Simulation summary

We ran r2SCAN meta-GGA on WNi4Pt4 [I4/mmm, tetragonal] and found that its stiffness coefficient c11 is 363 GPa, its stiffness coefficient c12 is 153 GPa, its stiffness coefficient c13 is 211 GPa, its stiffness coefficient c33 is 364 GPa, its stiffness coefficient c44 is 123 GPa and its stiffness coefficient c66 is 64.5 GPa.
We ran r²SCAN+rVV10 on CsAuP [Cmce, orthorhombic] and found that its average atomic basin volume of cesium from Bader analysis is 35.5 Å³, its average atomic basin volume of gold from Bader analysis is 30.2 Å³ and its average atomic basin volume of phosphorus from Bader analysis is 24.5 Å³.
We ran r2SCAN meta-GGA on Ni3Sb5Te [P2/m, monoclinic] and found that its product of resistivity and electron mean free path along the least favourable axis is 23.4 ×10⁻¹⁶ Ω m².
When CoNi6Pt5 [Immm, orthorhombic] is calculated with r2SCAN meta-GGA, the N(EF) with SOC is 1.20 per eV per atom and the E_coh (SOC) is 4.91 eV/atom.
When Pd6SnSb [P4/mmm, tetragonal] is calculated with r2SCAN meta-GGA, the N(EF) with SOC is 0.46 per eV per atom.
When RbTlCoO3 [P-1, triclinic] is calculated with r²SCAN+U, the effective mass of holes at 2° to the a-axis is 4.7 mₑ and the effective mass of holes in a direction inclined at 6° to [01−1] is 17 mₑ.
When BaMgAl3 [I-4m2, tetragonal] is calculated with r2SCAN meta-GGA, the optical dielectric constant (real part, 633 nm) is 3.1 and the imaginary part of the relative permittivity at 633 nm is 25.
When BaY3(BO3)4 [R32, rhombohedral] is calculated with HSE06 hybrid DFT, the calculated bandgap Eg for a single spin orientation is 6.78 eV.